First-principles data

We ran LDA on an O6 Pb3 Sn1(11-20) slab [R-3] (d_slab = 5.9 Å) and found that its calculated band-gap energy is 1.42 eV.
We ran r2SCAN on a sulfur-on-oxygen substitution (site 1 of 3) in Ag3 As2 O8 Sc1 [C2/m] (site fraction 1/16) and found that its substitutional energy is 2.81 eV.
We ran r2SCAN on an Al1 Hf1 Ir2 Sr1(100) slab [I-4m2] (d_slab = 12.7 Å) and found that its specific surface energy is 1.46 J m⁻².
We ran HSE06 on a B1 Br3 Cl2 Sc4(010) slab [C2/m] (d_slab = 5.4 Å) (remark: doubtful: it includes the strain energy of another functional's geometry) and found that its specific surface energy is 0.91 J m⁻².